Formula  System  Theory  Remark  Result
a Si vacancy near the interface of SiO2 on 4H-SiC(11-20)  0.7 Å into the 4H-SiC from interface 1, at a site bonded to 3 C + 1 O  TASK  one site in one model; a metastable level in HSE06; the same calculation in HSE06 missed its lab check  defect level (-2/-3) above EV of 4H-SiC 2.70 eV
monoclinic Ga₂O₃  interstitial arsenic (Asᵢ), charge +5  DFT (r2SCAN)  -  arsenic–oxygen distance for the 2 closest oxygen neighbors 1.83 Å; stretching force constant between arsenic and each of its 2 nearest oxygen atoms 10.2 eV/Å²; As–O distance (3rd to 6th nearest O atoms) 1.85 Å; As–O stretching force constant for the 3rd to 6th nearest O atoms 7.3 eV/Å²
F on Sb's site in free-standing monolayer antimonene (buckled honeycomb)  -  rev-vdW-DF2  the same atoms are lower as another defect; such values missed their lab check  acceptor ionization energy (0/−1) 1.24 eV; (0/−1) thermodynamic transition level below the conduction band edge -0.02 eV; CTL (0/-1) w.r.t. vacuum -3.71 eV
Ta segregated at the Σ3 (111)[11̄0] symmetric tilt grain boundary in fcc Rh  one solute atom per 0.75 nm²  RPBE  the same calculation in r2SCAN missed its lab check  minimum segregation energy over all sites, relative to a substitutional site in bulk Rh (negative if bound) -0.07 eV